crystal & symmetry & case & theory & result \\
\hline
Zr$_{2}$SSe$_{3}$ & - & 2D sheet & DFT-PBE & mean distance to the nearest neighbour 2.632 Å; height between the outermost atoms 3.299 Å; lattice constant a 3.771 Å; lattice constant b 13.05 Å; mean distance from the Zr site to its 6 nearest neighbours 2.673 Å \\
TiHfGe$_{2}$ & Amm2, no. 38 & +3% biaxial strain in the (001) plane, other dimensions held & DFT-PBEsol & mean distance to the nearest neighbour 2.713 Å; shortest distance from Ti to its first shell of neighbours 2.681 Å; longest distance from Ti to its first shell of neighbours 3.093 Å \\
HfPtSe3Te & - & sheet, +1.6% biaxial strain in its plane & DFT-PBEsol & mean distance to the nearest neighbour 2.577 Å; height between the outermost atoms 3.670 Å; shortest distance from Se to its first shell of neighbours 2.521 Å; longest distance from Se to its first shell of neighbours 2.745 Å \\
TiWO$_{4}$ & P$\bar{6}$m2, no. 187 & on the lattice of WMoO4 & PBE+D3(BJ) & mean distance to the nearest neighbour 2.012 Å; mean distance from the Ti site to its 6 nearest neighbours 1.984 Å \\
GaAlNP & P3m1 & +1.5% shear strain between [11-20] and [1-100] & DFT-PBE & mean distance to the nearest neighbour 2.076 Å; shortest distance from Al to its first shell of neighbours 2.053 Å; longest distance from Al to its first shell of neighbours 2.079 Å \\
Cd$_{3}$Mg$_{3}$S$_{5}$Se & P3m1, no. 156 & on the lattice of Mg3Zn3S5Se & DFT-r2SCAN & mean distance to the nearest neighbour 2.391 Å; mean distance from the Cd site to its 4 nearest neighbours 2.460 Å \\
VMoO5 & - & sheet, +2% uniaxial strain in its plane, at right angles to a shortest lattice vector & DFT-PBEsol & mean distance to the nearest neighbour 1.714 Å; height between the outermost atoms 6.227 Å; shortest distance from Mo to its first shell of neighbours 1.774 Å; longest distance from Mo to its first shell of neighbours 1.776 Å; transverse strain in the plane -0.722 % \\
Lu$_{2}$MgO$_{4}$ & I4/mmm, no. 139 & on the lattice of MgLa2O4 & DFT-r2SCAN & mean distance to the nearest neighbour 2.095 Å; mean distance from the Lu site to its 9 nearest neighbours 2.651 Å \\
AlGa$_{5}$N$_{4}$As$_{2}$ & P3m1, no. 156 & +2.25% shear strain between [0001] and [1-100] & DFT-PBEsol & mean distance to the nearest neighbour 2.020 Å; shortest distance from As to its first shell of neighbours 2.330 Å; longest distance from As to its first shell of neighbours 2.492 Å \\
Ta$_{3}$Nb & Cmmm, no. 65 & on the lattice of NbW3 & DFT-r2SCAN & mean distance to the nearest neighbour 2.768 Å; mean distance from the Ta site to its first shell of neighbours 2.914 Å \\
ScInN2 & R-3m & +1% biaxial strain in the (0001) plane, other dimensions held & DFT-PBE & mean distance to the nearest neighbour 2.308 Å; shortest distance from Sc to its first shell of neighbours 2.276 Å; longest distance from Sc to its first shell of neighbours 2.308 Å \\
FeZr$_{6}$Te$_{2}$ & P$\bar{6}$2m, no. 189 & +2.25% shear strain between [0001] and [11-20] & DFT-r2SCAN & mean distance to the nearest neighbour 2.785 Å; shortest distance from Zr to its first shell of neighbours 2.561 Å; longest distance from Zr to its first shell of neighbours 3.605 Å \\
lead chloride & - & 2D sheet, -0.5% uniaxial strain along a shortest lattice vector & DFT-PBEsol & mean distance to the nearest neighbour 2.892 Å; height between the outermost atoms 3.011 Å; shortest distance from Cl to its first shell of neighbours 2.892 Å; longest distance from Cl to its first shell of neighbours 2.900 Å; transverse strain in the plane 0.165 % \\
SrPbTi2O6 & I-42m & +2.25% biaxial strain in the (110) plane, other dimensions held & DFT-PBE & mean distance to the nearest neighbour 2.147 Å; shortest distance from Ti to its first shell of neighbours 1.979 Å; longest distance from Ti to its first shell of neighbours 2.029 Å \\
Ga2STe2 & - & sheet & DFT-PBEsol & mean distance to the nearest neighbour 2.613 Å; height between the outermost atoms 6.514 Å; lattice constant a 3.772 Å; mean distance from the Ga site to its first shell of neighbours 2.653 Å \\
Ge$_{3}$Si & P$\bar{6}$m2, no. 187 & +2% uniaxial strain along [0001], other dimensions held & DFT-PBEsol & mean distance to the nearest neighbour 2.434 Å; shortest distance from Si to its first shell of neighbours 2.401 Å; longest distance from Si to its first shell of neighbours 2.433 Å \\